| Compound | Space group | Method | Remark | ΔE_mix vs. Cm Si5C3Ge2 and Cm Si5C3Sn2 [meV per atom] |
|---|---|---|---|---|
| Si5C3SnGe | Cm, #8 | r2SCAN | doubtful: the cell and its end members may not have kept one structure | 24.60 |